Calculated properties

| Crystal | Space group | Functional | Remark | Highest optical phonon frequency at Γ [cm⁻¹] |
|---|---|---|---|---|
| GaAl3BSb5 | R3m | DFT (PBEsol) | without LO-TO splitting | 549 |
| InAlPAs | P222_1 | DFT (PBEsol) | without LO-TO splitting | 391 |